DFT results

ScHf7Zr2 in Cmmm / r²SCAN / electrons per atom (filled shells, Sc 3d) 1.8 / band centre from the Fermi level (filled shells, Sc 3d) -1.23 eV / electrons per atom (filled shells, Hf 5d) 3.0 / band centre from the Fermi level (filled shells, Hf 5d) -1.48 eV / electrons per atom (filled shells, Zr 4d) 3.3 / band centre from the Fermi level (filled shells, Zr 4d) -1.55 eV
KRhCdH6 in P312 / r²SCAN / electrons per atom (filled shells, H 1s) 1.3 / band centre from the valence band top (filled shells, H 1s) -2.75 eV
IrNiFeTa in Pmmm, orthorhombic / r²SCAN / electrons per atom (filled shells, Ta 5d) 4.0 / band centre from the Fermi level (filled shells, Ta 5d) -3.63 eV / electrons per atom (filled shells, Fe 3d) 6.7 / band centre from the Fermi level (filled shells, Fe 3d) -2.73 eV / electrons per atom (filled shells, Ni 3d) 8.8 / band centre from the Fermi level (filled shells, Ni 3d) -2.34 eV
Ir2Nb3Ta3 in R32, rhombohedral / r²SCAN / electrons per atom (filled shells, Ta 5d) 3.9 / band centre from the Fermi level (filled shells, Ta 5d) -2.57 eV / electrons per atom (filled shells, Nb 4d) 4.3 / band centre from the Fermi level (filled shells, Nb 4d) -2.54 eV / electrons per atom (filled shells, Ir 5d) 7.8 / band centre from the Fermi level (filled shells, Ir 5d) -3.67 eV
Ag10LaBa in Pmmm, orthorhombic / r²SCAN / electrons per atom (filled shells, Ba 5p) 6.0 / band centre from the Fermi level (filled shells, Ba 5p) -14.11 eV / electrons per atom (filled shells, La 5d) 2.2 / band centre from the Fermi level (filled shells, La 5d) -2.21 eV / electrons per atom (filled shells, La 4f) 0.1 / band centre from the Fermi level (filled shells, La 4f) -2.47 eV
CrAlSc2S6 in R3, rhombohedral / r²SCAN / electrons per atom (filled shells, Sc 3d) 1.6 / electrons per atom (filled shells, Al 3p) 1.7 / electrons per atom (filled shells, Cr 3d) 4.7 / band centre from the valence band top (filled shells, Cr 3d) -2.12 eV / electrons per atom (filled shells, S 3p) 4.8 / band centre from the valence band top (filled shells, S 3p) -2.47 eV
Sr8Mn2FeN8 in C2/m / r²SCAN / electrons per atom (filled shells, Mn 3d) 5.3 / band centre from the Fermi level (filled shells, Mn 3d) -3.10 eV / electrons per atom (filled shells, Fe 3d) 6.4 / band centre from the Fermi level (filled shells, Fe 3d) -2.66 eV / electrons per atom (filled shells, N 2p) 4.5 / band centre from the Fermi level (filled shells, N 2p) -3.11 eV
Sr3Ga2Ge3 in Cmcm / r²SCAN / electrons per atom (filled shells, Ge 4p) 3.4 / band centre from the Fermi level (filled shells, Ge 4p) -2.37 eV
InAgLiF5 in C2/c, monoclinic / r²SCAN / electrons per atom (filled shells, F 2p) 5.6 / band centre from the valence band top (filled shells, F 2p) -3.64 eV
ZrPbK2S4 in P2/m, monoclinic / r2SCAN+rVV10 / electrons per atom (filled shells, S 3p) 4.9 / band centre from the valence band top (filled shells, S 3p) -2.74 eV
Th5Bi3 in P63/mcm / r2SCAN+rVV10 / electrons per atom (filled shells, Bi 6p) 3.3 / band centre from the Fermi level (filled shells, Bi 6p) -3.20 eV
sodium octafluoroprotactinate in I4/mmm, tetragonal / r²SCAN / electrons per atom (filled shells, Pa 6d) 1.3 / band centre from the valence band top (filled shells, Pa 6d) -2.75 eV / electrons per atom (filled shells, Pa 5f) 1.3 / band centre from the valence band top (filled shells, Pa 5f) -1.62 eV / electrons per atom (filled shells, F 2p) 5.5 / band centre from the valence band top (filled shells, F 2p) -1.43 eV
Ba8AgN2 in C2/m / r2SCAN+rVV10 / electrons per atom (filled shells, Ba 5p) 6.0 / band centre from the Fermi level (filled shells, Ba 5p) -14.24 eV / electrons per atom (filled shells, Ag 4d) 9.9 / band centre from the Fermi level (filled shells, Ag 4d) -5.22 eV / electrons per atom (filled shells, N 2p) 4.7 / band centre from the Fermi level (filled shells, N 2p) -2.09 eV
Hf3PbO8 in P2, monoclinic / r²SCAN / electrons per atom (filled shells, O 2p) 4.9 / band centre from the valence band top (filled shells, O 2p) -1.87 eV
MgIr4Sn6 in I-42m / r²SCAN / electrons per atom (filled shells, Ir 5d) 8.2 / band centre from the Fermi level (filled shells, Ir 5d) -3.31 eV / electrons per atom (filled shells, Sn 5s) 1.4 / band centre from the Fermi level (filled shells, Sn 5s) -8.17 eV / electrons per atom (filled shells, Sn 5p) 2.6 / band centre from the Fermi level (filled shells, Sn 5p) -3.99 eV
Zr3HfS6 in C2/m, monoclinic / r²SCAN / electrons per atom (filled shells, Hf 5d) 2.9 / electrons per atom (filled shells, Zr 4d) 2.9 / electrons per atom (filled shells, S 3p) 4.6 / band centre from the Fermi level (filled shells, S 3p) -4.56 eV
AuNbZr2 in P4/mmm, tetragonal / r²SCAN / electrons per atom (filled shells, Zr 4d) 3.1 / band centre from the Fermi level (filled shells, Zr 4d) -1.68 eV / electrons per atom (filled shells, Nb 4d) 4.4 / band centre from the Fermi level (filled shells, Nb 4d) -1.29 eV / electrons per atom (filled shells, Au 5d) 9.5 / band centre from the Fermi level (filled shells, Au 5d) -5.33 eV
elpasolite LuNaCs2Cl6 in Fm-3m, cubic / r2SCAN+rVV10 / electrons per atom (filled shells, Cs 5p) 6.0 / band centre from the valence band top (filled shells, Cs 5p) -5.77 eV / electrons per atom (filled shells, Lu 5d) 1.8 / electrons per atom (filled shells, Lu 4f) 14 / band centre from the valence band top (filled shells, Lu 4f) -2.39 eV / electrons per atom (filled shells, Cl 3p) 5.6
CsK3Se2 in Pmc21 / r2SCAN+rVV10 / electrons per atom (filled shells, Cs 5p) 5.9 / band centre from the valence band top (filled shells, Cs 5p) -8.25 eV / electrons per atom (filled shells, K 3p) 6.0 / band centre from the valence band top (filled shells, K 3p) -13.51 eV / electrons per atom (filled shells, Se 4p) 5.4 / band centre from the valence band top (filled shells, Se 4p) -0.39 eV
LaZr2Ag in P4mm / r²SCAN / electrons per atom (filled shells, La 5d) 2.5 / band centre from the Fermi level (filled shells, La 5d) -1.23 eV / electrons per atom (filled shells, La 4f) 0.1 / band centre from the Fermi level (filled shells, La 4f) -0.88 eV / electrons per atom (filled shells, Zr 4d) 3.0 / band centre from the Fermi level (filled shells, Zr 4d) -1.40 eV
SnRbCsSe2S in C2/m, monoclinic / r2SCAN+rVV10 / electrons per atom (filled shells, Cs 5p) 6.0 / band centre from the valence band top (filled shells, Cs 5p) -7.57 eV / electrons per atom (filled shells, Rb 4p) 6.0 / band centre from the valence band top (filled shells, Rb 4p) -10.07 eV / electrons per atom (filled shells, Sn 5s) 1.2 / band centre from the valence band top (filled shells, Sn 5s) -7.67 eV
SnSbSe4 in P2/m, monoclinic / r2SCAN+rVV10 / electrons per atom (filled shells, Sn 5s) 1.3 / band centre from the Fermi level (filled shells, Sn 5s) -8.16 eV / electrons per atom (filled shells, Sn 5p) 2.1 / electrons per atom (filled shells, Sb 5s) 1.7 / band centre from the Fermi level (filled shells, Sb 5s) -9.25 eV / electrons per atom (filled shells, Sb 5p) 2.5
ZnCu2Sr2O2S2 in I4/mmm, tetragonal / r²SCAN / electrons per atom (filled shells, Cu 3d) 9.8 / band centre from the valence band top (filled shells, Cu 3d) -2.24 eV / electrons per atom (filled shells, Zn 3d) 9.9 / band centre from the valence band top (filled shells, Zn 3d) -6.37 eV / electrons per atom (filled shells, O 2p) 5.4 / band centre from the valence band top (filled shells, O 2p) -3.35 eV
InPt4Y in F-43m, cubic / r²SCAN / electrons per atom (filled shells, Y 4d) 2.1 / band centre from the Fermi level (filled shells, Y 4d) -3.47 eV / electrons per atom (filled shells, Pt 5d) 9.0 / band centre from the Fermi level (filled shells, Pt 5d) -3.54 eV / electrons per atom (filled shells, In 5s) 1.3 / band centre from the Fermi level (filled shells, In 5s) -5.64 eV